{"formula": "PtNi4Cu4", "sg": "I4/mmm", "case": "(110)-oriented surface, 10.7 Å film", "xc": "rVV10", "D(E) averaged from about 0.2 eV below to about 0.2 eV above E_F [states/eV per atom]": 1.329}
{"formula": "Hf3ZrIn3", "sg": "P6_3/m", "case": "(0001)-oriented surface, 5.0 Å film", "xc": "HISS", "D(E) averaged from about 0.2 eV below to about 0.2 eV above E_F [states/eV per atom]": 0.816}
{"formula": "Ni3Te2Se4", "sg": "C2/m", "case": "(110)-oriented surface, 3.6 Å film", "xc": "SOGGA", "remark": "doubtful: the average over energy may be far from the value at the Fermi level itself, and can even change the other way", "D(E) averaged from about 0.2 eV below to about 0.2 eV above E_F [states/eV per atom]": 0.579}
{"formula": "Zr3Pd2Al", "sg": "P4/mmm", "case": "(101)-oriented surface, 11.7 Å film", "xc": "optB88-vdW", "D(E) averaged from about 0.2 eV below to about 0.2 eV above E_F [states/eV per atom]": 0.819}
{"formula": "SrCaAg", "sg": "C2/m", "case": "(110)-oriented surface, 12.1 Å film", "xc": "r2SCAN+D3(BJ)", "D(E) averaged from about 0.2 eV below to about 0.2 eV above E_F [states/eV per atom]": 0.760}
{"formula": "Mn3Fe3Ni4", "sg": "P4/mmm", "xc": "GGA-PBEsol", "remark": "doubtful", "D(E) averaged from about 0.2 eV below to about 0.2 eV above E_F [states/eV per atom]": 1.156, "degree of spin polarisation around E_F [%]": 32.70, "VRH shear modulus G [GPa]": 126.1, "E_VRH [GPa]": 318.1, "elastic stiffness c11 [GPa]": 441.8, "elastic stiffness c12 [GPa]": 50.14}
{"formula": "Ti6CoCu", "sg": "I4/mmm", "case": "(100) surface, 10.5 Å film", "xc": "r2SCAN+rVV10", "D(E) averaged from about 0.2 eV below to about 0.2 eV above E_F [states/eV per atom]": 1.117}
{"formula": "Y6CuSe3S2", "sg": "C2/m", "case": "(010)-oriented surface, 5.9 Å film", "xc": "r²SCAN", "D(E) averaged from about 0.2 eV below to about 0.2 eV above E_F [states/eV per atom]": 0.555}
{"formula": "CaZrP", "sg": "P4/nmm", "case": "(100)-oriented surface, 18.5 Å film", "xc": "r²SCAN", "D(E) averaged from about 0.2 eV below to about 0.2 eV above E_F [states/eV per atom]": 0.492}
{"formula": "Y6MoSb2", "sg": "P-62m", "xc": "r²SCAN", "D(E) averaged from about 0.2 eV below to about 0.2 eV above E_F [states/eV per atom]": 0.585}
{"formula": "Sc3Cu4Si2", "sg": "P-62m", "case": "(10-10)-oriented surface, 21.9 Å film", "xc": "HSE", "D(E) averaged from about 0.2 eV below to about 0.2 eV above E_F [states/eV per atom]": 0.357}
{"formula": "W4Mo2C3", "sg": "Cm", "case": "(010)-oriented surface, 9.0 Å film", "xc": "HSE", "D(E) averaged from about 0.2 eV below to about 0.2 eV above E_F [states/eV per atom]": 0.531}
{"formula": "Ru4PdSi5", "sg": "P4/mmm", "case": "(110) surface, 4.1 Å film", "xc": "HISS", "remark": "doubtful", "D(E) averaged from about 0.2 eV below to about 0.2 eV above E_F [states/eV per atom]": 0.277}
{"formula": "Mg4ZnGa", "case": "(110) film, about 12 Å thick, with Si for the outermost Ga", "xc": "HSE", "remark": "doubtful", "D(E) averaged from about 0.2 eV below to about 0.2 eV above E_F [states/eV per atom]": 0.274}
{"formula": "Sc3Pt3CuGe2", "sg": "P-62m", "case": "(10-10)-oriented surface, 22.7 Å film", "xc": "r²SCAN", "D(E) averaged from about 0.2 eV below to about 0.2 eV above E_F [states/eV per atom]": 0.525}
{"formula": "WMo2Cr", "sg": "P4/mmm", "case": "(110)-oriented surface, 8.7 Å film", "xc": "LDA", "D(E) averaged from about 0.2 eV below to about 0.2 eV above E_F [states/eV per atom]": 1.014}
{"formula": "BaMg2Au", "sg": "Cmcm", "case": "(001)-oriented surface, 4.2 Å film", "xc": "HSE", "D(E) averaged from about 0.2 eV below to about 0.2 eV above E_F [states/eV per atom]": 0.774}
{"formula": "ZrTa2N", "sg": "P4/nmm", "case": "(100)-oriented surface, 6.6 Å film", "xc": "r²SCAN", "D(E) averaged from about 0.2 eV below to about 0.2 eV above E_F [states/eV per atom]": 0.755}
{"formula": "PdGa3", "sg": "Cmcm", "case": "(100)-oriented surface, 6.8 Å film", "xc": "HSE", "remark": "doubtful", "D(E) averaged from about 0.2 eV below to about 0.2 eV above E_F [states/eV per atom]": 0.244}
{"formula": "UTcC2", "sg": "Pnma", "case": "(001)-oriented surface, 5.5 Å film", "xc": "r²SCAN", "D(E) averaged from about 0.2 eV below to about 0.2 eV above E_F [states/eV per atom]": 1.132}
{"formula": "CoAl12", "sg": "Im-3", "case": "(001)-oriented surface, 3.7 Å film", "xc": "optPBE-vdW", "remark": "doubtful: the k-mesh, or the interpolation on it, may be too coarse", "D(E) averaged from about 0.2 eV below to about 0.2 eV above E_F [states/eV per atom]": 0.554}
{"formula": "LaFeAl4", "sg": "Pmma", "case": "(001)-oriented surface, 20.7 Å film", "xc": "GGA-PBEsol", "D(E) averaged from about 0.2 eV below to about 0.2 eV above E_F [states/eV per atom]": 0.669}
{"formula": "ordered Sc2In0.5Al0.5", "case": "thin film exposing the (11-20) face, about 7 Å thick, with Cd for the outermost Al", "xc": "LDA", "D(E) averaged from about 0.2 eV below to about 0.2 eV above E_F [states/eV per atom]": 1.598}
{"formula": "RuNi2Cu", "sg": "R3m", "case": "(11-20)-oriented surface, 7.7 Å film", "xc": "GGA-PBEsol", "D(E) averaged from about 0.2 eV below to about 0.2 eV above E_F [states/eV per atom]": 1.490, "degree of spin polarisation around E_F [%]": -26.57, "largest single-site spin moment (m_max) [Bohr magnetons]": 0.568}
{"formula": "PuCl3", "sg": "P6_3/m", "case": "(0001)-oriented surface, 6.2 Å film", "xc": "GGA-PBEsol", "remark": "doubtful", "D(E) averaged from about 0.2 eV below to about 0.2 eV above E_F [states/eV per atom]": 2.331, "degree of spin polarisation around E_F [%]": 100}
{"formula": "Y3PtAu2In3", "sg": "P-62m", "case": "(10-10) surface, 6.6 Å film", "xc": "r²SCAN", "remark": "doubtful", "D(E) averaged from about 0.2 eV below to about 0.2 eV above E_F [states/eV per atom]": 0.994}
{"formula": "Se", "sg": "Pm-3m", "case": "(111) surface, 9.7 Å film", "xc": "LDA", "remark": "doubtful", "D(E) averaged from about 0.2 eV below to about 0.2 eV above E_F [states/eV per atom]": 0.452}
{"formula": "TiFePt2", "case": "thin film exposing the (100) face, about 8 Å thick ({110} on the underlying tetragonal axes)", "xc": "GGA-PBEsol", "remark": "doubtful", "D(E) averaged from about 0.2 eV below to about 0.2 eV above E_F [states/eV per atom]": 0.952, "degree of spin polarisation around E_F [%]": -49.66, "largest single-site spin moment (m_max) [Bohr magnetons]": 3.030}
{"formula": "In2SbSe", "sg": "P4/mmm", "case": "(110)-oriented surface, 5.9 Å film", "xc": "BEEF-vdW", "D(E) averaged from about 0.2 eV below to about 0.2 eV above E_F [states/eV per atom]": 0.327}
{"formula": "La6Co2Ni", "sg": "P-31m", "case": "(11-20)-oriented surface, 10.3 Å film", "xc": "r²SCAN", "D(E) averaged from about 0.2 eV below to about 0.2 eV above E_F [states/eV per atom]": 0.921}
{"formula": "VCr2Mn", "sg": "F-43m", "case": "(110) surface, 10.0 Å film", "xc": "WC", "remark": "doubtful: the run may have ended in a false, metastable or unconverged electronic or spin state", "D(E) averaged from about 0.2 eV below to about 0.2 eV above E_F [states/eV per atom]": 1.184, "degree of spin polarisation around E_F [%]": -0.21, "largest single-site spin moment (m_max) [Bohr magnetons]": 2.582}
{"formula": "CoSn2", "sg": "I4/mcm", "case": "(101)-oriented surface, 6.1 Å film", "xc": "GGA-PBEsol", "D(E) averaged from about 0.2 eV below to about 0.2 eV above E_F [states/eV per atom]": 0.754}